Computed values

We ran r2SCAN on a (110) slab of Cs₂NaTiCl₆ (≈11 Å thick, Cl → I substitution at the outermost Cl sites) and found that its magnetic moment per atom is 0.1 μB per atom.